DFT results

Fe$_{2}$Pd$_{3}$Ni intermetallic (C2/m), (100) facet, film 15.8 angstroms in thickness by BEEF-vdW -> density of states within about 0.2 eV of the Fermi energy 0.815 states/eV per atom, spin polarisation near the Fermi level -67.72 %, highest spin magnetic moment among all atomic sites 3.212 μ_B
Mn$_{2}$Fe$_{3}$Al$_{4}$ intermetallic (P$\bar{3}$m1) by r2SCAN -> density of states within about 0.2 eV of the Fermi energy 0.524 states/eV per atom, spin polarisation near the Fermi level -12.95 %, highest spin magnetic moment among all atomic sites 3.103 μ_B
Ti$_{2}$TaZn intermetallic (P4/mmm), (110) facet, film 9.1 angstroms in thickness by BEEF-vdW (remark: doubtful: the cells may differ in a second way, such as a distortion that only some of them made, so their differences needn't come from the stated change) -> density of states within about 0.2 eV of the Fermi energy 1.399 states/eV per atom
yttrium cobalt telluride (Y$_{3}$CoTe) (P2$_{1}$/m) by r2SCAN -> density of states within about 0.2 eV of the Fermi energy 0.705 states/eV per atom
Y3ScAg2 (P4/mmm), (101) surface, 13.6 Å film by mBEEF -> density of states within about 0.2 eV of the Fermi energy 1.066 states/eV per atom
tin sesquiselenide (R$\bar{3}$m), sheet, 3-layer stack by LDA (VWN) -> density of states within about 0.2 eV of the Fermi energy 0.439 states/eV per atom
TaNb$_{2}$Mo$_{3}$ intermetallic (Cmm2) by r2SCAN -> density of states within about 0.2 eV of the Fermi energy 0.672 states/eV per atom
Ca2LaN2 (R-3m), (11-20) surface, 5.5 Å film by r2SCAN -> density of states within about 0.2 eV of the Fermi energy 0.310 states/eV per atom
iridium nickel oxide (IrNiO$_{4}$), (010) film, ~12 Å thick ({110} of the parent tetragonal lattice), outermost O replaced by C by PBEsol -> density of states within about 0.2 eV of the Fermi energy 0.657 states/eV per atom, spin polarisation near the Fermi level 8.82 %, highest spin magnetic moment among all atomic sites 0.449 μ_B
Zr$_{3}$Au intermetallic (P4/mmm), (110) facet, film 6.8 angstroms in thickness by HISS+SOC -> density of states within about 0.2 eV of the Fermi energy 0.835 states/eV per atom
Mg$_{3}$Y$_{2}$Sc intermetallic (P4/mmm), (110) facet, film 10.4 angstroms in thickness by LDA -> density of states within about 0.2 eV of the Fermi energy 1.463 states/eV per atom
HfPdAu$_{2}$ intermetallic (Pmmn), (001) facet, film 20.0 angstroms in thickness by HSE06 -> density of states within about 0.2 eV of the Fermi energy 0.353 states/eV per atom
BaMg2AgGa (I4mm) by PBEsol -> density of states within about 0.2 eV of the Fermi energy 0.851 states/eV per atom, c$_{11}$ 41.81 GPa, c$_{12}$ 41.91 GPa, c$_{13}$ 38.98 GPa, c$_{33}$ 39.96 GPa, c$_{44}$ 18.20 GPa
Mg$_{3}$In$_{2}$Ga intermetallic, (010) film, ~14 Å thick ({110} of the parent tetragonal lattice), outermost Ga replaced by Al by PBEsol (remark: doubtful) -> density of states within about 0.2 eV of the Fermi energy 0.435 states/eV per atom
VOF (P41212), (001) surface, 7.6 Å film by WC -> density of states within about 0.2 eV of the Fermi energy 0.520 states/eV per atom, spin polarisation near the Fermi level 100 %, highest spin magnetic moment among all atomic sites 1.913 μ_B
ZrPt$_{6}$Zn$_{5}$ intermetallic (Cmmm), (010) facet, film 6.0 angstroms in thickness by r2SCAN+SOC -> density of states within about 0.2 eV of the Fermi energy 0.487 states/eV per atom
BaPtAl$_{2}$ intermetallic (R3m), (11$\bar{2}$0) facet, film 6.5 angstroms in thickness by r2SCAN (remark: doubtful) -> density of states within about 0.2 eV of the Fermi energy 0.757 states/eV per atom
titanium niobium nitride (Ti$_{2}$Nb$_{3}$N$_{5}$) (I4/mmm), (110) facet, film 8.6 angstroms in thickness by LDA -> density of states within about 0.2 eV of the Fermi energy 0.427 states/eV per atom
MgZnIn intermetallic (P$\bar{6}$m2) by rVV10 -> density of states within about 0.2 eV of the Fermi energy 0.370 states/eV per atom, mean Fermi velocity ⟨v$_{F}$⟩ 12.15 10⁵ m/s
Ti$_{2}$W intermetallic (P2$_{1}$/m) by HSE06 -> density of states within about 0.2 eV of the Fermi energy 0.954 states/eV per atom
TiV$_{3}$ intermetallic (P4/nmm), (100) facet, film 8.9 angstroms in thickness by vdW-DF-C09 -> density of states within about 0.2 eV of the Fermi energy 1.278 states/eV per atom
ScPtSn intermetallic, (10-10) film, ≈8-Å-thick layer by r2SCAN -> density of states within about 0.2 eV of the Fermi energy 0.780 states/eV per atom
barium silver fluoride (BaAgF$_{6}$) (C2/m), (010) facet, film 11.5 angstroms in thickness by LDA -> density of states within about 0.2 eV of the Fermi energy 0.494 states/eV per atom
Ta$_{5}$WMo$_{6}$ intermetallic (Immm), (001) facet, film 13.5 angstroms in thickness by HISS -> density of states within about 0.2 eV of the Fermi energy 0.633 states/eV per atom